First-principles data

According to RPBE, diffusion of the pair of substitutional P and a vacancy on Si sites along the Σ11 (113)[1-10] symmetric tilt grain boundary in fluorite NiSi2 (remark: not checked against measurements) has an energy barrier to migration along [11̄0] of 1.28 eV, an energy barrier to migration along [332̄] of 1.90 eV, a lowest-direction migration energy relative to bulk of 0.00 eV and a migration barrier in the easiest direction minus the bulk's, plus the segregation energy of -0.85 eV.
According to HSE06, diffusion of phosphorus-site arsenic via phosphorus vacancies in zinc-blende indium phosphide (path: the lowest for long-range travel, charge -1) has an activation barrier for hopping of 2.21 eV.
At the r2SCAN level, tantalum diffusing interstitially in Nb₄N₃ [I4/mmm] (remark: not checked against measurements) shows an in-plane migration barrier, (001) plane of 1.20 eV, an upper-bound activation energy for migration in three dimensions of 2.69 eV, a solution energy at the highest saddle point, relative to bulk Ta of 8.95 eV, an E_int − E_min, with E_int for the true interstitial and E_min for the lowest-energy form, on a host site of 0.26 eV and a migration barrier for purely interstitial diffusion, without occupying a host lattice site of 2.43 eV.
At the PBEsol level, diffusion of the interstitial Cl in bulk WC-type TaN (remark: not checked against measurements; the defect's lowest form includes an antisite, and might come apart; some host atoms leave their sites in the lowest form) shows a barrier to migration of 3.60 eV.
At the r2SCAN level, diffusion of the pair of substitutional P and a vacancy on Ni sites in bulk NiAl (remark: this method missed its lab check; a path might leave an antisite behind) shows a barrier to migration of 1.99 eV.
At the RPBE on r2SCAN geometries level, vacancy-mediated iron diffusion in zirconium [P6₃/mmc] (substitutional on the Zr site, paired with V_Zr) (remark: not checked against measurements) shows an in-plane migration barrier, (001) plane of 0.68 eV, an upper-bound activation energy for migration in three dimensions of 0.68 eV, a highest saddle-point energy for solute jumps, relative to the most stable solute–vacancy pair of 0.70 eV and a binding energy of the solute–vacancy pair (positive values mean binding) of 0.05 eV.
According to PBEsol on r2SCAN geometries, vacancy-mediated silver diffusion in Ni₂Al₃ [P3̄m1] (substitutional on the Ni site, paired with V_Ni) (remark: not checked against measurements; the whole cell distorts, so it may depend on the cell's size; an upper bound; activation energies built on it missed their lab check) has an activation energy for migration in the [001] direction of 2.74 eV, an upper-bound activation energy for migration in three dimensions of 2.87 eV and a highest saddle-point energy for solute jumps, relative to the most stable solute–vacancy pair of 2.20 eV.
According to RPBE on r2SCAN geometries, vacancy-mediated zinc diffusion in zirconium disilicide [Cmcm] (substitutional on the Si site, bound to V_Si, lattice parameters c < a < b) (remark: not checked against measurements; activation energies built on it missed their lab check) has an activation energy for migration in the [001] direction of 1.22 eV, an upper bound on the migration barrier within the (010) plane of 1.33 eV, an upper-bound activation energy for migration in three dimensions of 1.75 eV and a highest saddle-point energy for solute jumps, relative to the most stable solute–vacancy pair of 1.21 eV.
According to r2SCAN, Hf migration by the vacancy mechanism in ZrN [Fm-3m] (on Zr's site, paired with a vacancy of Zr) (remark: not checked against measurements; activation energies built on it missed their lab check) has a migration barrier in all three dimensions of 4.53 eV and a highest saddle-point energy for solute jumps, relative to the most stable solute–vacancy pair of 4.53 eV.
According to RPBE on r2SCAN geometries, vacancy-mediated germanium diffusion in ditantalum nitride [P3̄1m] (substitutional on the Ta site, paired with V_Ta) (remark: not checked against measurements; activation energies built on it missed their lab check) has an activation energy for migration in the [001] direction of 3.67 eV, an upper-bound activation energy for migration in three dimensions of 3.75 eV and a highest saddle-point energy for solute jumps, relative to the most stable solute–vacancy pair of 3.67 eV.
According to RPBE on r2SCAN geometries, germanium diffusing interstitially in palladium silicide [P6̄2m] (remark: not checked against measurements) has an activation energy for migration in the [001] direction of 2.89 eV, an upper-bound activation energy for migration in three dimensions of 3.42 eV and a solution energy at the highest saddle point, relative to bulk Ge of 3.12 eV.
According to optB86b-vdW on r2SCAN geometries, vacancy-mediated iron diffusion in vanadium aluminum carbide [P6₃/mmc] (substitutional on the Al site, paired with V_Al) (remark: not checked against measurements; activation energies built on it missed their lab check) has an in-plane migration barrier, (001) plane of 0.90 eV and a highest saddle-point energy for solute jumps, relative to the most stable solute–vacancy pair of 0.90 eV.
According to RPBE, diffusion of the pair of substitutional C and a vacancy on N sites in bulk rock-salt TiN (remark: not checked against measurements) has a barrier to migration of 4.13 eV.
According to optB86b-vdW on r2SCAN geometries, Pd migration by the vacancy mechanism in Ti2AlN [P63/mmc] (on Al's site, paired with a vacancy of Al) (remark: not checked against measurements; activation energies built on it missed their lab check) has an in-plane migration barrier, (001) plane of 0.76 eV and a highest saddle-point energy for solute jumps, relative to the most stable solute–vacancy pair of 0.65 eV.
At the PBEsol on r2SCAN geometries level, vacancy-mediated yttrium diffusion in diniobium nitride [P3̄1m] (substitutional on the Nb site, paired with V_Nb) (remark: not checked against measurements; activation energies built on it missed their lab check) shows an in-plane migration barrier, (001) plane of 3.44 eV, an upper-bound activation energy for migration in three dimensions of 3.67 eV and a highest saddle-point energy for solute jumps, relative to the most stable solute–vacancy pair of 2.08 eV.
At the RPBE on r2SCAN geometries level, palladium diffusing interstitially in TiTaN₂ [I4₁/amd] (ordered phase of the alloy) (remark: not checked against measurements) shows an activation energy for migration in the [010] direction of 0.72 eV, a migration barrier in all three dimensions of 0.87 eV and a solution energy at the highest saddle point, relative to bulk Pd of 9.10 eV.
According to HSE06, Cl migration by the interstitial mechanism in ZrSiO4 [I41/amd] (path: the lowest for long-range travel along one line, charge +1) (remark: not checked against measurements) has an activation barrier for hopping of 0.17 eV.
According to optB86b-vdW on r2SCAN geometries, rhodium diffusing interstitially in Ta₂AlC [P6₃/mmc] (remark: not checked against measurements) has an in-plane migration barrier, (001) plane of 0.56 eV, an upper-bound activation energy for migration in three dimensions of 9.29 eV and a solution energy at the highest saddle point, relative to bulk Rh of 0.87 eV.
At the RPBE level, diffusion of the pair of substitutional As and a vacancy on Si sites in bulk C54 TiSi2 (remark: the same calculation in r2SCAN missed its lab check) shows a barrier to migration of 0.70 eV.
According to HSE06, beryllium diffusing interstitially in rhombohedral lanthanum aluminate (path: the lowest for long-range travel, charge +2) (remark: not checked against measurements) has an activation barrier for hopping of 1.08 eV.
At the r2SCAN level, vacancy-mediated hafnium diffusion in tantalum hemicarbide [P3̄m1] (substitutional on the Ta site, paired with V_Ta) (remark: not checked against measurements; activation energies built on it missed their lab check) shows an in-plane migration barrier, (001) plane of 3.45 eV, an upper-bound activation energy for migration in three dimensions of 6.14 eV and a highest saddle-point energy for solute jumps, relative to the most stable solute–vacancy pair of 2.20 eV.
At the RPBE on r2SCAN geometries level, vacancy-mediated tin diffusion in tantalum carbide [Fm3̄m] (substitutional on the C site, paired with V_C) (remark: not checked against measurements; activation energies built on it missed their lab check) shows a migration barrier in all three dimensions of 3.11 eV and a highest saddle-point energy for solute jumps, relative to the most stable solute–vacancy pair of 2.98 eV.
According to RPBE on r2SCAN geometries, palladium diffusing interstitially in tungsten carbide [P6̄m2] (remark: not checked against measurements) has an in-plane migration barrier, (001) plane of 1.62 eV, an upper-bound activation energy for migration in three dimensions of 3.60 eV and a solution energy at the highest saddle point, relative to bulk Pd of 12.79 eV.
According to PBEsol, diffusion of the pair of substitutional Mg and a vacancy on Al sites along the (211) twin boundary in θ-CuAl2 (remark: not checked against measurements; a lower path may exist) has an energy barrier to migration along [011̄] of 1.08 eV, an Em (in-plane, ⊥ [011̄]) of 1.08 eV, a lowest-direction migration energy relative to bulk of 0.10 eV and a migration barrier in the easiest direction minus the bulk's, plus the segregation energy of -0.37 eV.
At the RPBE level, diffusion of the pair of substitutional Ti and a vacancy on Rh sites in bulk CsCl-type RhAl (remark: not checked against measurements; not relaxed in its magnetic state) shows a barrier to migration of 3.41 eV.
At the r2SCAN level, diffusion of the pair of substitutional Cu and a vacancy on Si sites along the (103)[010] symmetric tilt grain boundary in C11b WSi2 (remark: not checked against measurements) shows an energy barrier to migration along [010] of 1.94 eV, an energy barrier to migration along [3̄01] of 3.14 eV, a lowest-direction migration energy relative to bulk of 1.37 eV and a migration barrier in the easiest direction minus the bulk's, plus the segregation energy of -1.09 eV.
At the r2SCAN level, indium diffusing interstitially in ditungsten carbide [P3̄1m] (remark: not checked against measurements) shows an in-plane migration barrier, (001) plane of 0.94 eV, a migration barrier in all three dimensions of 2.36 eV and a solution energy at the highest saddle point, relative to bulk In of 8.85 eV.
At the r2SCAN level, vacancy-mediated gallium diffusion in titanium diboride [P6/mmm] (substitutional on the Ti site, paired with V_Ti) (remark: not checked against measurements; an upper bound; activation energies built on it missed their lab check) shows an in-plane migration barrier, (001) plane of 5.17 eV, an upper-bound activation energy for migration in three dimensions of 8.86 eV and a highest saddle-point energy for solute jumps, relative to the most stable solute–vacancy pair of 0.23 eV.
At the optB86b-vdW on r2SCAN geometries level, vacancy-mediated titanium diffusion in niobium diboride [P6/mmm] (substitutional on the Nb site, paired with V_Nb) (remark: not checked against measurements; activation energies built on it missed their lab check) shows an in-plane migration barrier, (001) plane of 6.04 eV, an upper-bound activation energy for migration in three dimensions of 8.44 eV and a highest saddle-point energy for solute jumps, relative to the most stable solute–vacancy pair of 5.10 eV.
At the optB86b-vdW on r2SCAN geometries level, vacancy-mediated cadmium diffusion in iridium monosilicide [Pnma] (Si-substitutional, in a pair with V_Si, axes chosen so that c > a > b) (remark: not checked against measurements; an upper bound; activation energies built on it missed their lab check) shows an activation energy for migration in the [010] direction of 1.39 eV, an upper bound on the migration barrier within the (001) plane of 2.04 eV, an upper-bound activation energy for migration in three dimensions of 2.25 eV and a highest saddle-point energy for solute jumps, relative to the most stable solute–vacancy pair of 0.40 eV.
According to r2SCAN, vacancy-mediated iridium diffusion in tungsten [Im3̄m] (substitutional on the W site, paired with V_W) (remark: not checked against measurements) has a migration barrier in all three dimensions of 1.82 eV, a highest saddle-point energy for solute jumps, relative to the most stable solute–vacancy pair of 1.36 eV and a binding energy of the solute–vacancy pair (positive values mean binding) of 0.76 eV.
At the HSE06 level, potassium diffusing interstitially in wurtzite beryllium oxide (path: the lowest for long-range travel within one plane, charge +1) (remark: not checked against measurements) shows an activation barrier for hopping of 1.14 eV, a ΔVm (> 0 if the migration barrier rises under compression) of 0.2 Å3, a strain derivative of the migration barrier for biaxial strain in the (001) plane (tensile positive) of 243 meV/%, a minimum strain derivative of the migration barrier over orientations, uniaxial stress along [100] (tensile strain positive) of 82 meV/% and a max. dE_m/dε over orientations (uniaxial stress ∥ [100], tensile ε > 0) of 109 meV/%.